We ran vdW-DF-cx on HfSnSe2S2 (No. 8) (remark: doubtful: it includes the strain energy of another functional's geometry) and found that its E_mix (ref. HfSnS4 and HfSnSe4, both P3m1) is 5.332 meV atom⁻¹.